Relaxed structures from a DFT study of these cases:
- the reaction Y(HCOO)2* + F* + HCOOH(g) → Y(HCOO)3* + HF(g) at a top Y atom (originally bonded to 3 O and 3 F) on fluorinated bixbyite Y2O3(111), with 3.1 F per nm²
- the reaction Y(HCOO)3* → Y vacancy + Y(HCOO)3(g) at a top Y atom (originally bonded to 3 O and 3 F) on fluorinated bixbyite Y2O3(111), with 3.1 F per nm²
- the reaction Y* + 3 F* → Y vacancy + YF3(g) at a top Y atom (originally bonded to 3 O and 3 F) on fluorinated bixbyite Y2O3(111), with 3.1 F per nm²
- the reaction Y* + 3 F* + 3 HCOOH(g) → Y vacancy + Y(HCOO)3(g) + 3 HF(g) at a top Y atom (originally bonded to 3 O and 3 F) on fluorinated bixbyite Y2O3(111), with 3.1 F per nm²
- a top Y atom (originally bonded to 3 O and 3 F) carrying 2 HCOO (the surface has 2 F fewer) on fluorinated bixbyite Y2O3(111), with 3.1 F per nm²
- a top Y atom (originally bonded to 3 O and 3 F) carrying 3 HCOO (the surface has 3 F fewer) on fluorinated bixbyite Y2O3(111), with 3.1 F per nm²

They can include metastable forms and reference structures, such as a clean host or a free molecule. Learned potentials proposed many of the starting structures, and made any amorphous part.

A slab (C3F9H3O72Y48), relaxed in r2SCAN+rVV10 with the first 43 atoms held:
135
Lattice="14.9658 0 0 -7.4829 12.9608 0 0 0 27.5" pbc="T T F"
F 4.047 0.017 6.001
F 12.923 3.493 6
F 5.474 9.456 6.006
F 0.049 6.609 6.212
F -1.782 9.61 6.212
F 1.732 9.696 6.212
O 3.622 6.319 6.573
O -3.82 6.661 6.574
O 0.197 12.935 6.573
O 10.936 0.109 6.799
O 9.258 3.16 6.781
O 2.113 3.43 6.799
O 5.593 3.358 6.781
O 7.597 6.435 6.781
O 9.4 9.412 6.8
Y -1.973 5.538 7.064
Y 3.67 8.479 7.064
Y -1.698 11.896 7.064
Y 3.773 2.04 7.223
Y 7.346 2.067 7.154
Y 11.31 2.242 7.223
Y 9.499 5.325 7.154
Y 5.602 5.561 7.154
Y 7.366 8.671 7.223
Y 0 8.637 7.348
Y 1.765 5.469 7.401
Y -3.626 8.694 7.401
Y 1.86 11.75 7.401
Y 0.272 2.369 7.498
Y -5.563 11.536 7.499
Y 5.291 12.004 7.497
O 1.866 0.789 7.745
O 13.347 1.215 7.743
O 7.237 10.947 7.746
O 5.519 0.789 8.097
O 11.52 4.381 8.097
O -0.263 4.499 8.07
O 5.409 7.783 8.095
O 3.713 10.479 8.072
O -3.451 10.934 8.072
O -1.658 7.551 8.281
O 1.77 7.746 8.28
O -0.112 10.617 8.281
O 7.583 2.31 9.298
O 5.694 5.235 9.297
O 9.171 5.409 9.298
O 11.029 1.939 9.462
O 3.65 2.436 9.462
O 7.769 8.578 9.462
O 2.046 5.155 9.62
O -4.04 8.607 9.621
O 1.992 12.152 9.621
O 0.247 2.131 9.716
O -5.758 11.676 9.717
O 5.51 12.104 9.715
Y 2.121 0.939 10.085
Y 13.089 1.363 10.084
Y 7.238 10.65 10.085
Y 5.633 1.346 10.182
Y 10.981 4.201 10.181
Y 5.834 7.406 10.181
Y 0.021 4.313 10.304
Y 7.483 4.318 10.328
Y -3.755 10.782 10.305
Y 3.733 10.818 10.304
Y 9.133 1.217 10.473
Y 3.973 4.439 10.472
Y 1.88 7.306 10.517
Y 9.342 7.297 10.472
Y -2.094 7.675 10.517
Y 0.213 10.933 10.518
O -0.211 6.463 10.89
O 1.987 9.543 10.89
O -1.778 9.906 10.891
O 4.032 0.013 10.968
O 12.937 3.481 10.968
O 5.48 9.459 10.968
O 7.187 0.055 11.174
O 11.322 6.193 11.174
O 3.938 6.705 11.173
O 5.794 3.239 11.367
O 9.261 3.395 11.367
O 7.392 6.32 11.367
O 13.168 0.863 12.332
O 1.648 1.121 12.333
O 7.632 10.969 12.333
O 0.266 4.065 12.537
O -4.094 10.694 12.537
O 3.827 11.155 12.538
O 9.506 0.841 12.578
O 3.46 4.303 12.577
O 9.482 7.809 12.577
O 1.635 7.503 12.813
O -1.8 7.788 12.813
O 0.164 10.622 12.814
Y -0.175 6.232 13.136
Y 2.171 9.69 13.137
Y -1.997 9.992 13.137
Y -1.809 3.178 13.165
Y 5.632 9.802 13.166
Y -3.824 12.934 13.166
Y 7.483 12.958 13.159
Y 3.642 6.451 13.402
Y -3.715 6.577 13.402
Y 0.072 12.885 13.403
Y 9.325 3.071 13.52
Y 5.482 3.345 13.52
Y 7.641 6.537 13.52
Y 11.262 0.178 13.583
Y 2.009 3.115 13.583
Y 9.178 9.66 13.583
O -2.047 5.199 13.841
O 4.001 8.584 13.841
O -1.955 12.129 13.842
O 7.338 2.174 13.901
O 9.411 5.264 13.9
O 5.699 5.515 13.901
O 3.87 1.976 13.994
O 11.317 2.359 13.994
O 7.261 8.617 13.994
F 1.838 5.333 14.473
F -3.779 8.701 14.472
F 1.944 11.88 14.473
O -0.35 1.858 14.651
O 6.045 11.725 14.651
O -5.696 12.329 14.651
C 0.177 2.203 15.783
C -5.662 11.701 15.783
C 5.483 12.009 15.783
O 1.276 2.744 15.88
O -5.744 10.479 15.881
O 4.466 12.691 15.881
H -0.42 1.987 16.683
H 5.969 11.6 16.683
H -5.55 12.326 16.684

A slab (C3F9H3O72Y48), relaxed in r2SCAN+rVV10 with the first 43 atoms held:
135
Lattice="14.9658 0 0 -7.4829 12.9608 0 0 0 27.5" pbc="T T F"
F 4.047 0.017 6.001
F 12.923 3.493 6
F 5.474 9.456 6.006
F 0.049 6.609 6.212
F -1.782 9.61 6.212
F 1.732 9.696 6.212
O 3.622 6.319 6.573
O -3.82 6.661 6.574
O 0.197 12.935 6.573
O 10.936 0.109 6.799
O 9.258 3.16 6.781
O 2.113 3.43 6.799
O 5.593 3.358 6.781
O 7.597 6.435 6.781
O 9.4 9.412 6.8
Y -1.973 5.538 7.064
Y 3.67 8.479 7.064
Y -1.698 11.896 7.064
Y 3.773 2.04 7.223
Y 7.346 2.067 7.154
Y 11.31 2.242 7.223
Y 9.499 5.325 7.154
Y 5.602 5.561 7.154
Y 7.366 8.671 7.223
Y 0 8.637 7.348
Y 1.765 5.469 7.401
Y -3.626 8.694 7.401
Y 1.86 11.75 7.401
Y 0.272 2.369 7.498
Y -5.563 11.536 7.499
Y 5.291 12.004 7.497
O 1.866 0.789 7.745
O 13.347 1.215 7.743
O 7.237 10.947 7.746
O 5.519 0.789 8.097
O 11.52 4.381 8.097
O -0.263 4.499 8.07
O 5.409 7.783 8.095
O 3.713 10.479 8.072
O -3.451 10.934 8.072
O -1.658 7.551 8.281
O 1.77 7.746 8.28
O -0.112 10.617 8.281
O 7.59 2.301 9.299
O 5.705 5.23 9.293
O 9.17 5.4 9.298
O 11.046 1.931 9.475
O 3.642 2.425 9.464
O 7.77 8.585 9.466
O 2.047 5.157 9.612
O -4.046 8.61 9.616
O 1.991 12.147 9.62
O 0.247 2.139 9.721
O -5.759 11.68 9.719
O 5.508 12.107 9.726
Y 2.106 0.933 10.105
Y 13.108 1.353 10.117
Y 7.238 10.662 10.104
Y 5.634 1.337 10.181
Y 10.985 4.195 10.183
Y 5.84 7.404 10.177
Y 0.01 4.331 10.286
Y 7.487 4.307 10.333
Y -3.756 10.786 10.302
Y 3.729 10.808 10.301
Y 3.978 4.433 10.446
Y 9.142 1.211 10.478
Y 1.886 7.299 10.514
Y 9.339 7.294 10.467
Y -2.108 7.688 10.503
Y 0.216 10.927 10.515
O -0.219 6.492 10.865
O 1.982 9.526 10.892
O -1.776 9.914 10.878
O 4.023 0.022 10.98
O 12.941 3.476 10.977
O 5.48 9.458 10.953
O 7.194 0.05 11.177
O 11.321 6.192 11.165
O 3.945 6.699 11.171
O 5.793 3.225 11.366
O 9.268 3.388 11.373
O 7.392 6.312 11.364
O 13.241 0.873 12.429
O 1.618 1.089 12.386
O 7.619 10.988 12.375
O 0.285 4.135 12.491
O 3.46 4.281 12.535
O -4.081 10.677 12.518
O 3.798 11.142 12.517
O 9.524 0.839 12.586
O 9.478 7.803 12.57
O 1.637 7.464 12.835
O -1.819 7.802 12.795
O 0.162 10.612 12.81
Y -0.211 6.267 13.101
Y 2.169 9.68 13.138
Y -2.001 9.999 13.126
Y -1.786 3.209 13.175
Y 5.622 9.771 13.156
Y -3.822 12.93 13.179
Y 7.501 12.917 13.339
Y 3.65 6.427 13.401
Y -3.73 6.583 13.395
Y 0.086 12.877 13.401
Y 1.987 3.134 13.521
Y 9.342 3.056 13.526
Y 5.47 3.324 13.52
Y 7.642 6.518 13.514
Y 11.282 0.157 13.597
Y 9.178 9.655 13.589
O -2.056 5.225 13.832
O 3.989 8.559 13.84
O -1.947 12.138 13.842
O 7.339 2.17 13.896
O 9.416 5.252 13.897
O 5.698 5.483 13.895
O 11.35 2.353 14.006
O 7.257 8.593 13.972
O 3.816 1.99 14.053
F -3.783 8.705 14.474
F 1.939 11.854 14.465
F 1.959 5.212 14.565
O 5.825 11.614 14.612
O -5.528 12.093 14.614
O -0.065 2.445 14.713
O -0.132 0.525 15.797
C -0.213 1.754 15.79
C -5.534 11.535 15.788
C 5.288 11.849 15.769
O -5.808 10.349 15.945
O 4.365 12.648 15.915
H 5.692 11.287 16.622
H -5.274 12.177 16.641
H -0.415 2.308 16.719

A slab (C3F9H3O72Y48), relaxed in r2SCAN+rVV10 with the first 43 atoms held:
135
Lattice="14.9658 0 0 -7.4829 12.9608 0 0 0 27.5" pbc="T T F"
F 4.047 0.017 6.001
F 12.923 3.493 6
F 5.474 9.456 6.006
F 0.049 6.609 6.212
F -1.782 9.61 6.212
F 1.732 9.696 6.212
O 3.622 6.319 6.573
O -3.82 6.661 6.574
O 0.197 12.935 6.573
O 10.936 0.109 6.799
O 9.258 3.16 6.781
O 2.113 3.43 6.799
O 5.593 3.358 6.781
O 7.597 6.435 6.781
O 9.4 9.412 6.8
Y -1.973 5.538 7.064
Y 3.67 8.479 7.064
Y -1.698 11.896 7.064
Y 3.773 2.04 7.223
Y 7.346 2.067 7.154
Y 11.31 2.242 7.223
Y 9.499 5.325 7.154
Y 5.602 5.561 7.154
Y 7.366 8.671 7.223
Y 0 8.637 7.348
Y 1.765 5.469 7.401
Y -3.626 8.694 7.401
Y 1.86 11.75 7.401
Y 0.272 2.369 7.498
Y -5.563 11.536 7.499
Y 5.291 12.004 7.497
O 1.866 0.789 7.745
O 13.347 1.215 7.743
O 7.237 10.947 7.746
O 5.519 0.789 8.097
O 11.52 4.381 8.097
O -0.263 4.499 8.07
O 5.409 7.783 8.095
O 3.713 10.479 8.072
O -3.451 10.934 8.072
O -1.658 7.551 8.281
O 1.77 7.746 8.28
O -0.112 10.617 8.281
O 7.58 2.318 9.292
O 5.7 5.236 9.295
O 9.174 5.416 9.296
O 11.03 1.946 9.452
O 3.652 2.428 9.457
O 7.765 8.59 9.47
O 2.043 5.143 9.612
O -4.033 8.615 9.624
O 1.998 12.147 9.621
O 0.247 2.13 9.714
O -5.759 11.673 9.727
O 5.505 12.104 9.721
Y 2.121 0.938 10.087
Y 13.088 1.369 10.073
Y 7.229 10.654 10.116
Y 5.637 1.343 10.181
Y 10.983 4.213 10.178
Y 5.828 7.418 10.191
Y 0.017 4.31 10.3
Y 7.484 4.324 10.327
Y -3.75 10.787 10.307
Y 3.742 10.805 10.314
Y 9.136 1.225 10.445
Y 3.977 4.429 10.458
Y 1.877 7.281 10.499
Y 9.341 7.305 10.468
Y -2.092 7.684 10.518
Y 0.226 10.942 10.519
O -0.222 6.459 10.878
O 1.981 9.521 10.876
O -1.763 9.922 10.906
O 4.033 0.014 10.97
O 12.932 3.486 10.965
O 5.479 9.467 10.999
O 7.198 0.058 11.173
O 11.327 6.203 11.172
O 3.932 6.681 11.152
O 5.801 3.233 11.361
O 9.269 3.404 11.364
O 7.394 6.325 11.363
O 13.165 0.888 12.309
O 1.653 1.125 12.33
O 7.606 10.996 12.393
O 9.537 0.859 12.53
O 0.262 4.071 12.527
O -4.085 10.699 12.547
O 3.459 4.271 12.556
O 9.487 7.814 12.57
O 3.782 11.134 12.563
O 1.624 7.462 12.789
O -1.795 7.801 12.817
O 0.213 10.645 12.857
Y -0.187 6.223 13.125
Y 2.169 9.606 13.098
Y -1.981 10.009 13.144
Y -0.014 0.041 13.177
Y -1.81 3.189 13.162
Y -3.823 12.938 13.167
Y 5.6 9.796 13.266
Y 3.643 6.4 13.382
Y -3.718 6.592 13.4
Y 0.102 12.911 13.411
Y 11.273 0.186 13.533
Y 9.346 3.075 13.516
Y 5.489 3.331 13.512
Y 7.642 6.532 13.514
Y 2.005 3.104 13.587
Y 9.177 9.662 13.58
O -2.06 5.202 13.839
O 3.987 8.508 13.755
O -1.934 12.15 13.827
O 7.364 2.186 13.893
O 9.421 5.265 13.894
O 5.705 5.493 13.885
O 3.874 1.973 14
O 11.332 2.335 14.047
O 7.274 8.609 13.98
F 1.838 5.308 14.471
F -3.782 8.706 14.477
O -0.26 1.994 14.605
F 2.004 12.154 14.62
O 5.827 12.189 14.691
O -5.71 12.371 14.669
C 0.227 2.274 15.774
O 5.338 10.305 15.751
C 5.68 11.474 15.775
C -5.664 11.723 15.788
O 1.354 2.732 15.934
O -5.765 10.501 15.868
H -0.431 2.081 16.637
H 5.876 11.996 16.727
H -5.525 12.331 16.697

A slab (C3F9H3O72Y48), relaxed in r2SCAN+rVV10 with the first 43 atoms held:
135
Lattice="14.9658 0 0 -7.4829 12.9608 0 0 0 27.5" pbc="T T F"
F 4.047 0.017 6.001
F 12.923 3.493 6
F 5.474 9.456 6.006
F 0.049 6.609 6.212
F -1.782 9.61 6.212
F 1.732 9.696 6.212
O 3.622 6.319 6.573
O -3.82 6.661 6.574
O 0.197 12.935 6.573
O 10.936 0.109 6.799
O 9.258 3.16 6.781
O 2.113 3.43 6.799
O 5.593 3.358 6.781
O 7.597 6.435 6.781
O 9.4 9.412 6.8
Y -1.973 5.538 7.064
Y 3.67 8.479 7.064
Y -1.698 11.896 7.064
Y 3.773 2.04 7.223
Y 7.346 2.067 7.154
Y 11.31 2.242 7.223
Y 9.499 5.325 7.154
Y 5.602 5.561 7.154
Y 7.366 8.671 7.223
Y 0 8.637 7.348
Y 1.765 5.469 7.401
Y -3.626 8.694 7.401
Y 1.86 11.75 7.401
Y 0.272 2.369 7.498
Y -5.563 11.536 7.499
Y 5.291 12.004 7.497
O 1.866 0.789 7.745
O 13.347 1.215 7.743
O 7.237 10.947 7.746
O 5.519 0.789 8.097
O 11.52 4.381 8.097
O -0.263 4.499 8.07
O 5.409 7.783 8.095
O 3.713 10.479 8.072
O -3.451 10.934 8.072
O -1.658 7.551 8.281
O 1.77 7.746 8.28
O -0.112 10.617 8.281
O 7.588 2.304 9.296
O 5.701 5.234 9.292
O 9.169 5.402 9.295
O 11.04 1.936 9.47
O 3.655 2.431 9.453
O 7.761 8.58 9.457
O 2.039 5.153 9.62
O -4.048 8.615 9.613
O 1.996 12.142 9.624
O 0.25 2.136 9.722
O -5.759 11.678 9.714
O 5.507 12.107 9.726
Y 2.127 0.937 10.075
Y 13.096 1.368 10.114
Y 7.237 10.651 10.087
Y 5.641 1.339 10.178
Y 10.994 4.2 10.191
Y 5.829 7.404 10.18
Y 0.004 4.313 10.313
Y 7.487 4.313 10.327
Y -3.757 10.786 10.301
Y 3.736 10.811 10.307
Y 3.977 4.431 10.445
Y 9.139 1.214 10.468
Y 1.882 7.29 10.519
Y 9.331 7.298 10.458
Y -2.114 7.69 10.5
Y 0.22 10.926 10.518
O -0.226 6.479 10.876
O 1.993 9.522 10.906
O -1.776 9.919 10.879
O 4.038 0.014 10.966
O 12.943 3.477 10.997
O 5.48 9.457 10.97
O 7.192 0.045 11.172
O 11.305 6.21 11.153
O 3.936 6.694 11.173
O 5.798 3.227 11.364
O 9.264 3.391 11.363
O 7.384 6.317 11.361
O 1.671 1.11 12.31
O 7.632 10.963 12.331
O 13.205 0.871 12.392
O 3.46 4.268 12.531
O -4.086 10.694 12.528
O 3.827 11.144 12.546
O 9.508 0.833 12.57
O 0.27 4.112 12.561
O 9.455 7.825 12.557
O -1.831 7.818 12.791
O 0.172 10.61 12.817
O 1.632 7.45 12.856
Y -0.244 6.273 13.1
Y 2.178 9.668 13.144
Y -1.998 10.006 13.126
Y 5.635 9.798 13.167
Y -7.439 12.949 13.179
Y -3.814 12.929 13.163
Y -1.799 3.207 13.264
Y 3.648 6.413 13.41
Y -3.759 6.601 13.383
Y 0.086 12.88 13.4
Y 2.009 3.101 13.532
Y 9.32 3.073 13.515
Y 5.474 3.325 13.516
Y 7.625 6.537 13.512
Y 11.263 0.178 13.579
Y 9.171 9.667 13.587
O -2.105 5.249 13.755
O 4.008 8.557 13.827
O -1.945 12.139 13.84
O 7.333 2.166 13.894
O 9.389 5.269 13.885
O 5.695 5.486 13.894
O 3.841 1.975 14.047
O 11.303 2.352 13.978
O 7.256 8.615 13.999
F -3.803 8.71 14.471
F 1.95 11.878 14.477
F 2.033 5.147 14.616
O -5.623 12.184 14.606
O 0.161 1.818 14.692
O 6.089 11.717 14.671
C -0.389 2.297 15.775
O -1.241 3.168 15.753
C -5.618 11.621 15.774
C 5.502 12.001 15.789
O -5.791 10.416 15.933
O 4.493 12.698 15.867
H -5.447 12.285 16.637
H -0.03 1.869 16.727
H 5.958 11.579 16.699
